Computed values

WCl5 adsorbed on dried amorphous SiO2, with strained, exposed Si and 1.4 free OH per nm², coverage 0.69 per nm², intact
functional: r²SCAN+rVV10
remark: one small patch, and a learned potential made the glass; the surface is metastable, as it has a lower form; at best metastable, as a reacted form is lower in r2SCAN+rVV10; a bond of the surface opens
surface distortion energy: 2.20 eV
adsorbate distortion energy: 0.98 eV
interaction energy between the deformed adsorbate and the deformed surface: -4.52 eV
nonlocal dispersion contribution to the adsorption energy: -0.59 eV
ΔZPE_ads: 0.03 eV
highest-frequency harmonic mode of the adsorbate: 386 1/cm

Mo(NtBu)2(NMe2)2 adsorbed on bare TiN(100), associative (non-dissociative) adsorption at 0.56 nm⁻²
functional: r²SCAN+rVV10
surface distortion energy: 2.56 eV
adsorbate distortion energy: 6.91 eV
interaction energy between the deformed adsorbate and the deformed surface: -13.84 eV
nonlocal dispersion contribution to the adsorption energy: -1.59 eV

atomic Cl adsorbed on fluorinated β-Ga2O3(010), with 2.9 terminal F and 8.7 bridging F per nm², coverage 0.73 per nm²
functional: r²SCAN+rVV10
remark: the surface is metastable, as it has a lower form
surface distortion energy: 0.32 eV
interaction energy between the deformed adsorbate and the deformed surface: -1.29 eV
nonlocal dispersion contribution to the adsorption energy: -0.14 eV
ΔZPE_ads: 0.03 eV
highest-frequency harmonic mode of the adsorbate: 279 1/cm

MeSO3H adsorbed on hydroxylated monoclinic HfO2(-111), with 2.3 terminal OH and 2.3 bridging OH per nm², associative (non-dissociative) adsorption at 0.76 nm⁻²
functional: r²SCAN+rVV10
remark: at best metastable, as a reacted form is lower in r2SCAN+rVV10
surface distortion energy: 0.37 eV
adsorbate distortion energy: 0.16 eV
interaction energy between the deformed adsorbate and the deformed surface: -2.11 eV
nonlocal dispersion contribution to the adsorption energy: -0.40 eV

C2H5OH(ads) on clean Ni(111), associative (non-dissociative) adsorption at 1.20 nm⁻²
functional: r²SCAN+rVV10
surface distortion energy: 0.07 eV
adsorbate distortion energy: 0.03 eV
interaction energy between the deformed adsorbate and the deformed surface: -0.93 eV
nonlocal dispersion contribution to the adsorption energy: -0.30 eV

benzene adsorbed on bare W(110), associative (non-dissociative) adsorption at 0.88 nm⁻²
functional: r²SCAN+rVV10
surface distortion energy: 0.28 eV
adsorbate distortion energy: 1.89 eV
interaction energy between the deformed adsorbate and the deformed surface: -5.10 eV
nonlocal dispersion contribution to the adsorption energy: -0.69 eV

TaF5 on H-terminated Si(111), all top-layer Si dangling bonds capped by H, associative (non-dissociative) adsorption at 0.87 nm⁻²
functional: r²SCAN+rVV10
surface distortion energy: 0.05 eV
adsorbate distortion energy: 0.19 eV
interaction energy between the deformed adsorbate and the deformed surface: -0.70 eV
nonlocal dispersion contribution to the adsorption energy: -0.23 eV
ΔZPE_ads: 0.01 eV
highest-frequency harmonic mode of the adsorbate: 716 1/cm

N2H4 on an a-Si3N4 slab with 4.3 NH2 and 4.3 NH per nm², associative (non-dissociative) adsorption at 0.86 nm⁻²
functional: r²SCAN+rVV10
remark: one small patch, and a learned potential made the glass; the surface is metastable, as it has a lower form
surface distortion energy: 0.65 eV
adsorbate distortion energy: 0.02 eV
interaction energy between the deformed adsorbate and the deformed surface: -1.56 eV
nonlocal dispersion contribution to the adsorption energy: -0.23 eV
ΔZPE_ads: 0.11 eV
highest-frequency harmonic mode of the adsorbate: 3514 1/cm

Ta(NtBu)(NEt2)3 adsorbed on bare Ir(111), associative (non-dissociative) adsorption at 0.63 nm⁻²
functional: r²SCAN+rVV10
surface distortion energy: 0.83 eV
adsorbate distortion energy: 5.52 eV
interaction energy between the deformed adsorbate and the deformed surface: -9.60 eV
nonlocal dispersion contribution to the adsorption energy: -2.22 eV

trifluoroacetylacetone (enol) adsorbed on a free monolayer of MoS2, associative (non-dissociative) adsorption at 0.72 nm⁻²
functional: r²SCAN+rVV10
surface distortion energy: 0.00 eV
adsorbate distortion energy: 0.01 eV
interaction energy between the deformed adsorbate and the deformed surface: -0.55 eV
nonlocal dispersion contribution to the adsorption energy: -0.41 eV

Si2H6 adsorbed on a free sheet of graphene, coverage 0.77 per nm², intact
functional: r²SCAN+rVV10
surface distortion energy: 0.00 eV
adsorbate distortion energy: 0.05 eV
interaction energy between the deformed adsorbate and the deformed surface: -0.33 eV
nonlocal dispersion contribution to the adsorption energy: -0.21 eV

acetic acid adsorbed on Ge(100)-(2×1), with one Cl on each dimer atom, associative (non-dissociative) adsorption at 0.78 nm⁻²
functional: r²SCAN+rVV10
surface distortion energy: 0.21 eV
adsorbate distortion energy: 0.03 eV
interaction energy between the deformed adsorbate and the deformed surface: -0.78 eV
nonlocal dispersion contribution to the adsorption energy: -0.28 eV

CH2 on the bare cobalt (0001) surface, associative (non-dissociative) adsorption at 1.19 nm⁻²
functional: r²SCAN+rVV10
surface distortion energy: 0.11 eV
adsorbate distortion energy: 0.51 eV
interaction energy between the deformed adsorbate and the deformed surface: -4.59 eV
nonlocal dispersion contribution to the adsorption energy: -0.18 eV
ΔZPE_ads: 0.13 eV
highest-frequency harmonic mode of the adsorbate: 3064 1/cm

SiH(NMe2)3 adsorbed on hydroxylated anatase TiO2(001), with 4.7 terminal OH per nm², associative (non-dissociative) adsorption at 0.78 nm⁻²
functional: r²SCAN+rVV10
remark: the real surface's reconstruction is left out; at best metastable, as a reacted form is lower in r2SCAN+rVV10
surface distortion energy: 0.58 eV
adsorbate distortion energy: 0.49 eV
interaction energy between the deformed adsorbate and the deformed surface: -2.09 eV
nonlocal dispersion contribution to the adsorption energy: -0.67 eV

N2 adsorbate on a fluorinated wurtzite-type ZnO(10-10) slab, 11.9 F atoms/nm², associative (non-dissociative) adsorption at 0.75 nm⁻²
functional: r²SCAN+rVV10
remark: the surface is metastable, as it has a lower form
surface distortion energy: 0.03 eV
adsorbate distortion energy: 0.00 eV
interaction energy between the deformed adsorbate and the deformed surface: -0.23 eV
nonlocal dispersion contribution to the adsorption energy: -0.12 eV
ΔZPE_ads: 0.03 eV
highest-frequency harmonic mode of the adsorbate: 2429 1/cm

acetylacetone (enol) adsorbed on bare NiSi(010), in the setting Pnma, whose b is the shortest axis, associative (non-dissociative) adsorption at 0.89 nm⁻²
functional: r²SCAN+rVV10
remark: the thin slab distorts; the surface is metastable, as it has a lower form
surface distortion energy: 0.50 eV
adsorbate distortion energy: 3.22 eV
interaction energy between the deformed adsorbate and the deformed surface: -6.19 eV
nonlocal dispersion contribution to the adsorption energy: -0.62 eV

ZrCp(NMe2)3 adsorbed on bare monoclinic ZrO2(-111), associative (non-dissociative) adsorption at 0.75 nm⁻²
functional: r²SCAN+rVV10
surface distortion energy: 1.00 eV
adsorbate distortion energy: 2.52 eV
interaction energy between the deformed adsorbate and the deformed surface: -6.25 eV
nonlocal dispersion contribution to the adsorption energy: -1.20 eV

SiH4 adsorbed on fluorinated hexagonal La2O3(0001), with 15.0 F per nm², associative (non-dissociative) adsorption at 0.83 nm⁻²
functional: r²SCAN+rVV10
remark: one of several forms of this termination; the surface is metastable, as it has a lower form
surface distortion energy: 0.01 eV
adsorbate distortion energy: 0.00 eV
interaction energy between the deformed adsorbate and the deformed surface: -0.32 eV
nonlocal dispersion contribution to the adsorption energy: -0.16 eV
ΔZPE_ads: 0.05 eV
highest-frequency harmonic mode of the adsorbate: 2263 1/cm

GaEt3 adsorbed on bare InP(110), associative (non-dissociative) adsorption at 0.68 nm⁻²
functional: r²SCAN+rVV10
surface distortion energy: 0.18 eV
adsorbate distortion energy: 0.54 eV
interaction energy between the deformed adsorbate and the deformed surface: -2.24 eV
nonlocal dispersion contribution to the adsorption energy: -0.52 eV

CO2 adsorbate on a substrate-free WSe2 monolayer, associative (non-dissociative) adsorption at 0.66 nm⁻²
functional: r²SCAN+rVV10
surface distortion energy: 0.00 eV
adsorbate distortion energy: 0.00 eV
interaction energy between the deformed adsorbate and the deformed surface: -0.18 eV
nonlocal dispersion contribution to the adsorption energy: -0.12 eV
ΔZPE_ads: 0.01 eV
highest-frequency harmonic mode of the adsorbate: 2402 1/cm

AlMeCl2 adsorbed on bare α-Al2O3(0001), associative (non-dissociative) adsorption at 0.73 nm⁻²
functional: r²SCAN+rVV10
surface distortion energy: 2.33 eV
adsorbate distortion energy: 3.52 eV
interaction energy between the deformed adsorbate and the deformed surface: -10.88 eV
nonlocal dispersion contribution to the adsorption energy: -0.44 eV

acetic acid adsorbed on bare Si0.5Ge0.5(100), with buckled dimers (p(2×2)), associative (non-dissociative) adsorption at 0.82 nm⁻²
functional: r²SCAN+rVV10
remark: one random arrangement of the alloy
surface distortion energy: 0.25 eV
adsorbate distortion energy: 0.34 eV
interaction energy between the deformed adsorbate and the deformed surface: -2.01 eV
nonlocal dispersion contribution to the adsorption energy: -0.20 eV

butanal adsorbed on bare Mo(110), coverage 0.89 per nm², intact
functional: r²SCAN+rVV10
surface distortion energy: 0.26 eV
adsorbate distortion energy: 2.39 eV
interaction energy between the deformed adsorbate and the deformed surface: -5.25 eV
nonlocal dispersion contribution to the adsorption energy: -0.49 eV

AlCl3 adsorbed on bare ZrN(100), coverage 0.73 per nm², intact
functional: r²SCAN+rVV10
surface distortion energy: 0.37 eV
adsorbate distortion energy: 1.10 eV
interaction energy between the deformed adsorbate and the deformed surface: -5.12 eV
nonlocal dispersion contribution to the adsorption energy: -0.45 eV
ΔZPE_ads: 0.03 eV
highest-frequency harmonic mode of the adsorbate: 692 1/cm

AlCl3 on pristine cubic (bixbyite) In2O3(111), associative (non-dissociative) adsorption at 0.56 nm⁻²
functional: r²SCAN+rVV10
surface distortion energy: 0.46 eV
adsorbate distortion energy: 1.00 eV
interaction energy between the deformed adsorbate and the deformed surface: -4.81 eV
nonlocal dispersion contribution to the adsorption energy: -0.38 eV
ΔZPE_ads: 0.03 eV
highest-frequency harmonic mode of the adsorbate: 749 1/cm

CF3COOH adsorbed on bare α-MoO3(010), coverage 0.77 per nm², intact
functional: r²SCAN+rVV10
surface distortion energy: 0.06 eV
adsorbate distortion energy: 0.03 eV
interaction energy between the deformed adsorbate and the deformed surface: -0.61 eV
nonlocal dispersion contribution to the adsorption energy: -0.25 eV

HfF4 on the bare ruthenium (0001) surface, associative (non-dissociative) adsorption at 0.99 nm⁻²
functional: r²SCAN+rVV10
surface distortion energy: 0.14 eV
adsorbate distortion energy: 2.46 eV
interaction energy between the deformed adsorbate and the deformed surface: -4.07 eV
nonlocal dispersion contribution to the adsorption energy: -0.49 eV
ΔZPE_ads: 0.01 eV
highest-frequency harmonic mode of the adsorbate: 640 1/cm

adsorbed H2O2 on 4H-SiC(0001):H with every surface Si site bearing one H, associative (non-dissociative) adsorption at 1.02 nm⁻²
functional: r²SCAN+rVV10
remark: at best metastable, as a reacted form is lower in r2SCAN+rVV10
surface distortion energy: 0.00 eV
adsorbate distortion energy: 0.00 eV
interaction energy between the deformed adsorbate and the deformed surface: -0.17 eV
nonlocal dispersion contribution to the adsorption energy: -0.10 eV
ΔZPE_ads: 0.02 eV
highest-frequency harmonic mode of the adsorbate: 3748 1/cm

N2H4 on the bare copper (111) surface, associative (non-dissociative) adsorption at 1.14 nm⁻²
functional: r²SCAN+rVV10
surface distortion energy: 0.11 eV
adsorbate distortion energy: 0.15 eV
interaction energy between the deformed adsorbate and the deformed surface: -1.25 eV
nonlocal dispersion contribution to the adsorption energy: -0.27 eV
ΔZPE_ads: 0.07 eV
highest-frequency harmonic mode of the adsorbate: 3479 1/cm

F adatom on a bare Rh(111) slab, coverage of 1.01 nm⁻²
functional: r²SCAN+rVV10
surface distortion energy: 0.09 eV
interaction energy between the deformed adsorbate and the deformed surface: -3.83 eV
nonlocal dispersion contribution to the adsorption energy: -0.10 eV
ΔZPE_ads: 0.04 eV
highest-frequency harmonic mode of the adsorbate: 364 1/cm

Ta(NMe2)5 adsorbed on amorphous InGaZnO4 with 6.9 OH per nm², coverage 0.86 per nm², intact
functional: r²SCAN+rVV10
remark: one small patch, and a learned potential made the glass; the surface is metastable, as it has a lower form; at best metastable, as a reacted form is lower in r2SCAN+rVV10
surface distortion energy: 1.53 eV
adsorbate distortion energy: 1.68 eV
interaction energy between the deformed adsorbate and the deformed surface: -5.08 eV
nonlocal dispersion contribution to the adsorption energy: -1.03 eV

NH3 on the bare RuAl(110) surface, associative (non-dissociative) adsorption at 1.00 nm⁻²
functional: r²SCAN+rVV10
surface distortion energy: 0.07 eV
adsorbate distortion energy: 0.00 eV
interaction energy between the deformed adsorbate and the deformed surface: -1.25 eV
nonlocal dispersion contribution to the adsorption energy: -0.15 eV
ΔZPE_ads: 0.11 eV
highest-frequency harmonic mode of the adsorbate: 3573 1/cm